Computed values

Nb at the coincidence interface of Rh(111) with O-terminated α-quartz SiO2(0001) (one solute atom per 0.81 nm², matched at 13:4 surface cells, rotated by 13.9°, SiO2 strained by -1.5% and -1.5%) was studied in RPBE (remark: the same calculation in r2SCAN missed its lab check; an idealized interface, with no sites tried inside the SiO2; may depend strongly on the coverage; the fracture surfaces are metastable; the bare oxygen-rich face may have a lower form), where its Rice-Wang change in cleavage work per impurity atom (negative when embrittling), impurity left on the Rh side of the cleaved interface equals 2.29 eV.
Zr at the Σ7(111) twist GB in fcc Cu (A = 1.16 nm² per solute) was studied in r2SCAN (remark: only its sign was checked against measurements), where its Rice-Wang change in work of separation per solute atom, solute at its most stable site on either fracture surface (negative if embrittling) equals 0.21 eV and its change in ideal work of separation per area, solute in its most stable free-surface site on either side equals 0.03 J m-2.
Within RPBE, Na at the coincidence boundary between Mo (001) and TiN (001) (one solute atom per 0.79 nm², with TiN strained -0.7% and -0.7% to fit a 8:9 surface-cell match at 45° rotation) (remark: the same calculation in r2SCAN missed its lab check; an idealized interface, with no sites tried inside the TiN) is found to have a solute-induced change in the work of separation per solute atom in the Rice-Wang model, solute on the TiN side after fracture (negative = embrittling) of -0.86 eV.
F at the Ru(0001)/Si-terminated 3C-SiC(111) coincidence interface (one solute atom per 0.76 nm², with SiC strained 1.4% and 1.4% to fit a 4:3 surface-cell match at 30° rotation) was studied in r2SCAN (remark: this method missed its lab check; an idealized interface, with no sites tried inside the SiC), where its Rice-Wang change in cleavage work per impurity atom (negative when embrittling), impurity left on the Ru side of the cleaved interface equals -2.00 eV and its work of separation with solute minus that without, per area (solute on the Ru side of the fracture) equals -0.42 J m-2.
Within RPBE, titanium substituting for ruthenium at the Σ7 (321)[-111] symmetric tilt grain boundary in CsCl-type RuAl (A = 1.00 nm² per solute) (remark: not checked against measurements) is found to have a Rice-Wang change in work of separation per solute atom, solute at its most stable site on either fracture surface (negative if embrittling) of -0.18 eV.
C substituting for Si at the coincidence interface of C54 TiSi2(001) with Si-terminated 3C-SiC(111) (one solute atom per 0.59 nm², matched at 3:7 surface cells, rotated by 10.7°, SiC strained by 1.6% and 1%, with a the shortest axis and c the longest) was studied in RPBE (remark: the same calculation in r2SCAN missed its lab check; an idealized interface, with no sites tried inside the SiC; includes a transfer of charge that parted faces wouldn't have), where its solute-induced change in the work of separation per solute atom in the Rice-Wang model, solute on the SiC side after fracture (negative = embrittling) equals 0.68 eV.
Within r2SCAN, Ag at the Σ11 (113)[1-10] symmetric tilt grain boundary in bcc Mo (A = 0.99 nm² per solute) (remark: only its sign was checked against measurements) is found to have a Rice-Wang change in work of separation per solute atom, solute at its most stable site on either fracture surface (negative if embrittling) of -1.01 eV and a change in ideal work of separation per area, solute in its most stable free-surface site on either side of -0.16 J m-2.
Within RPBE, Mg substituting for Ti at the (113) twin boundary in C54 TiSi2 (one solute atom per 0.72 nm², with a the shortest axis and c the longest) (remark: not checked against measurements; the fracture surfaces are metastable) is found to have a Rice-Wang change in work of separation per solute atom, solute at its most stable site on either fracture surface (negative if embrittling) of -1.30 eV.
B segregated to the Σ3(110) twist grain boundary of bcc W (A = 0.85 nm² per solute) was studied in r2SCAN (remark: only its sign was checked against measurements), where its Rice-Wang change in work of separation per solute atom, solute at its most stable site on either fracture surface (negative if embrittling) equals -0.90 eV and its change in ideal work of separation per area, solute in its most stable free-surface site on either side equals -0.17 J m-2.
tungsten segregated at the Ir(111)∥TiN(001) coincidence interface (one solute atom per 1.02 nm², with TiN strained 3.6% and 0.3% to fit a 16:11 surface-cell match at 4.3° rotation) was studied in r2SCAN (remark: this method missed its lab check; an idealized interface, with no sites tried inside the TiN), where its solute-induced change in the work of separation per solute atom in the Rice-Wang model, solute on the TiN side after fracture (negative = embrittling) equals 6.48 eV and its solute effect on work of separation, ΔW_sep per unit area, solute on the TiN cleavage surface equals 1.01 J m-2.
Within PBEsol, Cr at the coincidence interface of Ru(0001) with N-terminated TiN(111) (one solute atom per 1.01 nm², matched at 16:13 surface cells, rotated by 13.9°, TiN strained by 0.3% and 0.3%) (remark: the same calculation in r2SCAN missed its lab check; an idealized interface, with no sites tried inside the TiN) is found to have a Rice-Wang change in cleavage work per impurity atom (negative when embrittling), impurity left on the Ru side of the cleaved interface of 0.48 eV.
Y-doped Σ7 (21-30)[0001] symmetric tilt grain boundary of hcp Ru (A = 0.61 nm² per solute) was studied in PBEsol (remark: only its sign in r2SCAN was checked against measurements; the host has moments that may be an artifact), where its Rice-Wang change in work of separation per solute atom, solute at its most stable site on either fracture surface (negative if embrittling) equals -1.07 eV.
Within RPBE, the S_Ru substitutional defect at the coincidence interface between RuAl(110) and O-terminated SiO2(0001) (α-quartz) (one solute atom per 1.26 nm², with SiO2 strained 1.1% and -1% to fit a 10:6 surface-cell match at 0° rotation) (remark: the same calculation in r2SCAN missed its lab check; an idealized interface, with no sites tried inside the SiO2; the partner has distorted; the host has moments that may be an artifact; the interface was relaxed in a higher electronic state; the conductor would break within itself first; the fracture surfaces are metastable; the bare oxygen-rich face may have a lower form) is found to have a solute-induced change in the work of separation per solute atom in the Rice-Wang model, solute on the RuAl side after fracture (negative = embrittling) of 0.23 eV.